DFT results

Calculations on RuBrCl₆ (C2/c) with r²SCAN+rVV10 yield an electron effective mass m_n* (density of states) of 22 m_e, a N_c at 300 K of 2.6e+21 per cm³, an energy difference from the first conduction band to the next with the same spin of 0.00 eV, a hole effective mass of 6.1 m_e, a valence-band density-of-states effective mass of 6.8 m_e and an effective valence band density of states (300 K) of 4.4e+20 per cm³.
With r²SCAN+rVV10, we obtain for Hg2BeTe3 (Cmc21) an electron effective mass m_n* (density of states) of 0.081 m_e, a N_c at 300 K of 5.8e+17 per cm³, an E_CB2 − E_CB1 of 0.18 eV, a hole effective mass of 0.46 m_e, a valence-band density-of-states effective mass of 0.57 m_e and an effective valence band density of states (300 K) of 1.1e+19 per cm³.
Calculations on Ba₈Bi₄OF₂ (I4/mmm) with r²SCAN+rVV10 yield an electron effective mass m_n* (density of states) of 0.92 m_e, a N_c at 300 K of 2.2e+19 per cm³, an E_CB2 − E_CB1 of 0.33 eV, a hole effective mass of 0.37 m_e, a valence-band density-of-states effective mass of 0.95 m_e and an effective valence band density of states (300 K) of 2.3e+19 per cm³.
With DFT-r2SCAN, we obtain for Cs₂CdCr₄O₁₄·2H₂O (P-1) an electron effective mass m_n* (density of states) of 19 m_e, a N_c at 300 K of 2.1e+21 per cm³, an E_CB2 − E_CB1 of 0.00 eV, a hole effective mass of 9.3 m_e, a valence-band density-of-states effective mass of 7.5 m_e and an effective valence band density of states (300 K) of 5.2e+20 per cm³.
Calculations on Mg30NiNbO32 (P4/mmm) with r²SCAN+U yield an electron effective mass m_n* (density of states) of 12 m_e, a N_c at 300 K of 1e+21 per cm³, an energy difference from the first conduction band to the next with the same spin of 0.04 eV, an energy separation to the opposite-spin conduction band minimum of 0.74 eV, a valence-band density-of-states effective mass of 21 m_e and an effective valence band density of states (300 K) of 2.5e+21 per cm³.
Calculations on Sr2HgI4 (R-3m) with r²SCAN+rVV10 yield an electron effective mass m_n* (density of states) of 2.9 m_e, a N_c at 300 K of 1.2e+20 per cm³, an E_CB2 − E_CB1 of 0.12 eV, a hole effective mass of 4.2 m_e, a valence-band density-of-states effective mass of 3.3 m_e and an effective valence band density of states (300 K) of 1.5e+20 per cm³.
Calculations on CsH₂AsO₃S (Cm) with DFT-r2SCAN yield an electron effective mass m_n* (density of states) of 0.59 m_e, a N_c at 300 K of 1.1e+19 per cm³, an E_CB2 − E_CB1 of 1.95 eV, a hole effective mass of 8.1 m_e, a valence-band density-of-states effective mass of 9.8 m_e and an effective valence band density of states (300 K) of 7.7e+20 per cm³.
Calculations on BaSrOTe (P4/nmm) with r²SCAN+rVV10 yield an electron effective mass m_n* (density of states) of 0.44 m_e, a N_c at 300 K of 7.4e+18 per cm³, an E_CB2 − E_CB1 of 0.63 eV, a hole effective mass of 0.85 m_e, a valence-band density-of-states effective mass of 4.7 m_e and an effective valence band density of states (300 K) of 2.6e+20 per cm³.
With r²SCAN+rVV10, we obtain for BaAlCl₅ (C2/c) an electron effective mass m_n* (density of states) of 0.51 m_e, a N_c at 300 K of 9.2e+18 per cm³, an E_CB2 − E_CB1 of 0.78 eV, a hole effective mass of 11 m_e, a valence-band density-of-states effective mass of 15 m_e and an effective valence band density of states (300 K) of 1.5e+21 per cm³.
Calculations on rubidium aluminum molybdate (RbAlMo₂O₈) (P-3m1) with DFT-r2SCAN yield an electron effective mass m_n* (density of states) of 9.9 m_e, a N_c at 300 K of 7.8e+20 per cm³, an E_CB2 − E_CB1 of 0.00 eV, a hole effective mass of 3.1 m_e, a valence-band density-of-states effective mass of 5.2 m_e and an effective valence band density of states (300 K) of 3e+20 per cm³.
With DFT-r2SCAN, we obtain for Sr₂LaRuO₆ (P2₁/c) an electron effective mass m_n* (density of states) of 2.2 m_e, a N_c at 300 K of 8.4e+19 per cm³, an energy difference from the first conduction band to the next with the same spin of 0.27 eV, a hole effective mass of 3.8 m_e, a valence-band density-of-states effective mass of 5.3 m_e and an effective valence band density of states (300 K) of 3.1e+20 per cm³.
With r²SCAN+rVV10, we obtain for CsBiIn₂Br₆ (R3) an electron effective mass m_n* (density of states) of 3.6 m_e, a N_c at 300 K of 1.7e+20 per cm³, an E_CB2 − E_CB1 of 0.04 eV, a hole effective mass of 0.76 m_e, a valence-band density-of-states effective mass of 0.75 m_e and an effective valence band density of states (300 K) of 1.6e+19 per cm³.
Calculations on Tl₂PdBr₃F (Amm2) with r²SCAN+rVV10 yield an electron effective mass m_n* (density of states) of 1.1 m_e, a N_c at 300 K of 3e+19 per cm³, an E_CB2 − E_CB1 of 2.28 eV, a hole effective mass of 0.57 m_e, a valence-band density-of-states effective mass of 0.54 m_e and an effective valence band density of states (300 K) of 9.9e+18 per cm³.
With DFT-r2SCAN, we obtain for CaPtO3 (Cmcm) an electron effective mass m_n* (density of states) of 3.9 m_e, a N_c at 300 K of 1.9e+20 per cm³, an E_CB2 − E_CB1 of 0.00 eV, a hole effective mass of 2.5 m_e, a valence-band density-of-states effective mass of 8.1 m_e and an effective valence band density of states (300 K) of 5.8e+20 per cm³.
Calculations on NaNpO₂(OH)₂ (P2₁2₁2₁) with DFT-r2SCAN yield an electron effective mass m_n* (density of states) of 14 m_e, a N_c at 300 K of 1.3e+21 per cm³, an energy difference from the first conduction band to the next with the same spin of 0.00 eV, an energy separation to the opposite-spin conduction band minimum of 0.28 eV, a hole effective mass of 27 m_e and a valence-band density-of-states effective mass of 16 m_e.
With r²SCAN+rVV10, we obtain for C₁₀H₂₀N₂NiS₄ (P2₁/c) an electron effective mass m_n* (density of states) of 12 m_e, a N_c at 300 K of 1e+21 per cm³, an E_CB2 − E_CB1 of 0.00 eV, a hole effective mass of 12 m_e, a valence-band density-of-states effective mass of 10 m_e and an effective valence band density of states (300 K) of 8e+20 per cm³.
With r²SCAN+rVV10, we obtain for Ca2GeSe3 (Immm) an electron effective mass m_n* (density of states) of 1.0 m_e, a N_c at 300 K of 2.5e+19 per cm³, an E_CB2 − E_CB1 of 1.61 eV, a hole effective mass of 0.41 m_e, a valence-band density-of-states effective mass of 2.8 m_e and an effective valence band density of states (300 K) of 1.2e+20 per cm³.
With r²SCAN+rVV10, we obtain for NaHgBrF₂ (P2₁/m) an electron effective mass m_n* (density of states) of 0.49 m_e, a N_c at 300 K of 8.5e+18 per cm³, an E_CB2 − E_CB1 of 1.56 eV, a hole effective mass of 3.9 m_e, a valence-band density-of-states effective mass of 5.5 m_e and an effective valence band density of states (300 K) of 3.2e+20 per cm³.
With r²SCAN+U, we obtain for CoAl4B2O10 (P21/c) an electron effective mass m_n* (density of states) of 11 m_e, a N_c at 300 K of 9.2e+20 per cm³, an energy difference from the first conduction band to the next with the same spin of 0.00 eV, an energy separation to the opposite-spin conduction band minimum of 2.40 eV, a hole effective mass of 9.5 m_e and a valence-band density-of-states effective mass of 7.9 m_e.
Calculations on C₂₀H₂₄CoN₁₄O₄ (P-1) with r²SCAN+rVV10 yield an electron effective mass m_n* (density of states) of 9.2 m_e, a N_c at 300 K of 7.1e+20 per cm³, an energy difference from the first conduction band to the next with the same spin of 0.96 eV, an energy separation to the opposite-spin conduction band minimum of 0.99 eV, a valence-band density-of-states effective mass of 12 m_e and an effective valence band density of states (300 K) of 1e+21 per cm³.
Calculations on SrLaMgTaO₆ (F-43m) with DFT-r2SCAN yield an electron effective mass m_n* (density of states) of 11 m_e, a N_c at 300 K of 8.7e+20 per cm³, an E_CB2 − E_CB1 of 0.08 eV, a hole effective mass of 2.0 m_e, a valence-band density-of-states effective mass of 5.9 m_e and an effective valence band density of states (300 K) of 3.6e+20 per cm³.
Calculations on Na₄SrGe₂Se₆ (C2) with r²SCAN+rVV10 yield an electron effective mass m_n* (density of states) of 1.2 m_e, a N_c at 300 K of 3.2e+19 per cm³, an E_CB2 − E_CB1 of 0.41 eV, a hole effective mass of 3.5 m_e, a valence-band density-of-states effective mass of 6.4 m_e and an effective valence band density of states (300 K) of 4.1e+20 per cm³.
Calculations on Ag₂Si₂O₅ (Pbcn) with DFT-r2SCAN yield an electron effective mass m_n* (density of states) of 0.63 m_e, a N_c at 300 K of 1.3e+19 per cm³, an E_CB2 − E_CB1 of 0.22 eV, a hole effective mass of 3.8 m_e, a valence-band density-of-states effective mass of 5.2 m_e and an effective valence band density of states (300 K) of 2.9e+20 per cm³.
With DFT-r2SCAN, we obtain for Ba₂H₃Br (P-3m1) an electron effective mass m_n* (density of states) of 1.3 m_e, a N_c at 300 K of 3.7e+19 per cm³, an E_CB2 − E_CB1 of 0.82 eV, a hole effective mass of 0.49 m_e, a valence-band density-of-states effective mass of 1.0 m_e and an effective valence band density of states (300 K) of 2.5e+19 per cm³.
With r²SCAN+rVV10, we obtain for Pb(NH3)2Br2 (C2/m) an electron effective mass m_n* (density of states) of 1.5 m_e, a N_c at 300 K of 4.4e+19 per cm³, an E_CB2 − E_CB1 of 1.10 eV, a hole effective mass of 2.5 m_e, a valence-band density-of-states effective mass of 5.4 m_e and an effective valence band density of states (300 K) of 3.2e+20 per cm³.
Calculations on LiAcPuO5 (C2/c) with DFT-r2SCAN yield an electron effective mass m_n* (density of states) of 7.3 m_e, a N_c at 300 K of 4.9e+20 per cm³, an energy difference from the first conduction band to the next with the same spin of 0.05 eV, a valence-band density-of-states effective mass of 22 m_e, an effective valence band density of states (300 K) of 2.6e+21 per cm³ and an E(VB) − E(VB−1) in the spin channel of the valence-band maximum of 0.00 eV.
With DFT-r2SCAN, we obtain for ZrW2O8 (P213) an electron effective mass m_n* (density of states) of 9.7 m_e, a N_c at 300 K of 7.5e+20 per cm³, an E_CB2 − E_CB1 of 0.00 eV, a hole effective mass of 7.4 m_e, a valence-band density-of-states effective mass of 11 m_e and an effective valence band density of states (300 K) of 9.7e+20 per cm³.
With DFT-r2SCAN, we obtain for Rb2K2PdO4 (C2/m) an electron effective mass m_n* (density of states) of 10 m_e, a N_c at 300 K of 8e+20 per cm³, an energy difference from the first conduction band to the next with the same spin of 0.01 eV, a hole effective mass of 17 m_e, a valence-band density-of-states effective mass of 14 m_e and an effective valence band density of states (300 K) of 1.3e+21 per cm³.
With DFT-r2SCAN, we obtain for Cu₂ZnIn₂S₅ (Cm) an electron effective mass m_n* (density of states) of 0.12 m_e, a N_c at 300 K of 1e+18 per cm³, an E_CB2 − E_CB1 of 1.66 eV, a hole effective mass of 0.73 m_e, a valence-band density-of-states effective mass of 1.9 m_e and an effective valence band density of states (300 K) of 6.5e+19 per cm³.
With DFT-r2SCAN, we obtain for ordered Ba₁.₅Ca₀.₅PaN₃ (C2/m) an electron effective mass m_n* (density of states) of 0.55 m_e, a N_c at 300 K of 1e+19 per cm³, an E_CB2 − E_CB1 of 0.83 eV, a hole effective mass of 1.1 m_e, a valence-band density-of-states effective mass of 1.9 m_e and an effective valence band density of states (300 K) of 6.8e+19 per cm³.
With r²SCAN+rVV10, we obtain for Sr₂CaSnTe₄ (P2/m) an electron effective mass m_n* (density of states) of 0.68 m_e, a N_c at 300 K of 1.4e+19 per cm³, an E_CB2 − E_CB1 of 0.00 eV, a hole effective mass of 1.2 m_e, a valence-band density-of-states effective mass of 1.5 m_e and an effective valence band density of states (300 K) of 4.4e+19 per cm³.
With r²SCAN+rVV10, we obtain for Cd2SnCl8 (I-42m) an electron effective mass m_n* (density of states) of 0.57 m_e, a N_c at 300 K of 1.1e+19 per cm³, an E_CB2 − E_CB1 of 1.05 eV, a hole effective mass of 3.7 m_e, a valence-band density-of-states effective mass of 6.2 m_e and an effective valence band density of states (300 K) of 3.9e+20 per cm³.